| Crystal | Symmetry | Case | Method | Remark | Result |
|---|---|---|---|---|---|
| tetragonal Nb-Pt-Au compound Nb₂Pt₉Au | P4/mmm | neutral V_Pt (site 1 of 4), 24-atom cell | r2SCAN+SOC | - | electronic DOS in a window of about ±0.4 eV centered on the Fermi energy 0.500 states/eV per atom |
| Mn2AgSnSe4 | I-42m | In substituting for Sn, 1 in 4 | r2SCAN | - | electronic DOS in a window of about ±0.4 eV centered on the Fermi energy 0.193 states/eV per atom; spin polarization P close to the Fermi level -5.06 %; net μ_spin per cell 0.774 Bohr magnetons; max. atomic spin moment ms 4.338 Bohr magnetons |
| cubic Gd-Au-Cu compound GdAuCu₄ | F4̄3m | neutral V_Au, 24-atom cell | PBEsol | - | electronic DOS in a window of about ±0.4 eV centered on the Fermi energy 0.499 states/eV per atom; spin polarization P close to the Fermi level -8.43 %; net μ_spin per cell 28.24 Bohr magnetons; max. atomic spin moment ms 6.980 Bohr magnetons |
| Rb2KAs | P63/mmc | - | PBEsol | - | electronic DOS in a window of about ±0.4 eV centered on the Fermi energy 0.776 states/eV per atom |
| Mo2V2S5Se3 | P1 | In substituting for Mo (next to 3 S and 3 Se), 1 in 4 | r2SCAN+D3(BJ)-ATM | doubtful: the cells may be in different spin or electronic states, so their differences needn't come from the stated change | electronic DOS in a window of about ±0.4 eV centered on the Fermi energy 0.472 states/eV per atom |
| orthorhombic ordered Hf₃.₅Ti₀.₅ZnGeC₂ | Aem2 | far pair | AM05 | - | electronic DOS in a window of about ±0.4 eV centered on the Fermi energy 0.458 states/eV per atom |
| trigonal zirconium titanium niobium nitride Zr₄TiNbN₆ | P3m1 | neutral V_Ti, 48-atom cell | r2SCAN+rVV10 | - | electronic DOS in a window of about ±0.4 eV centered on the Fermi energy 0.321 states/eV per atom |
| hexagonal scandium zinc oxide Sc₃ZnO | P6₃/m | neutral Nᵢ, 30-atom cell | HISS | - | electronic DOS in a window of about ±0.4 eV centered on the Fermi energy 0.562 states/eV per atom |
| HfTiV2O8 | Cmmm | - | r2SCAN+rVV10 | - | electronic DOS in a window of about ±0.4 eV centered on the Fermi energy 0.187 states/eV per atom; spin polarization P close to the Fermi level 98.23 %; max. atomic spin moment ms 0.882 Bohr magnetons |
| Ti2Pt9In | P4/mmm | neutral Ti vacancy, 24-atom cell | HSE06 | - | electronic DOS in a window of about ±0.4 eV centered on the Fermi energy 0.515 states/eV per atom |
| rhombohedral As₅GaIn₆N₂ | R3m | neutral V_As (site 2 of 5), 42-atom cell | PBEsol | - | electronic DOS in a window of about ±0.4 eV centered on the Fermi energy 0.162 states/eV per atom |
| rhombohedral In-Sn compound In₅Sn | R32 | neutral V_In (next to 9 In and 3 Sn), 24-atom cell | HSE06 | doubtful | electronic DOS in a window of about ±0.4 eV centered on the Fermi energy 0.489 states/eV per atom |